Within r2SCAN, monoclinic Li$_2$SrBr$_4$ (C2/m, #12) is found to have a direction-averaged hole mass m$_h$ (harmonic mean) of 1.353 m_0.
Within HSE06, tetragonal Al$_3$BN$_2$P$_2$ (P-4m2, #115) (remark: doubtful) is found to have a direction-averaged hole mass m$_h$ (harmonic mean) of 0.427 m_0.
Within r2SCAN+D3(BJ)-ATM, CaTa2O6 (C2/m) (remark: doubtful) is found to have a direction-averaged hole mass m$_h$ (harmonic mean) of 1.415 m_0.
Within AM05, NaAuBaSe2 (P2/c) is found to have a direction-averaged hole mass m$_h$ (harmonic mean) of 0.700 m_0.